First-principles data

At the HSE06 ΔSCF on r2SCAN+rVV10 geometries level, a surface Zn atom (bonded to 3 O, and to O of the adsorbate; 1.3 Å below the adsorbate-free surface's top heavy atom) beside adsorbed atomic O on (0001) face of wurtzite-structure ZnO after hydroxylation, carrying 5.6 OH bridges per nm² (coverage = 0.92/nm2) (remark: the slab has an unscreened polarization field; the slab's own field lowers the top's lines by roughly 0.2 eV against the substrate's; a bond of the surface opens) shows a ΔEB(Zn 2p3/2) relative to the substrate line of 0.50 eV.

According to HSE06 ΔSCF on r2SCAN+rVV10 geometries, a Zn atom (in C2H5Zn; bonded to C, and to Ge of the surface) of reacted ZnEt2 (split into C2H5Zn (on Ge) and C2H5 (on Si)) on adsorbate-free (100) surface of Si0.5Ge0.5 with p(2×2)-ordered tilted dimers (coverage = 0.82/nm2) (remark: not checked against measurements; one random arrangement of the alloy; other products may be lower) has a Zn 2p3/2 BE shift referenced to Zn bonded to 2 C in the free diethylzinc molecule of -0.92 eV.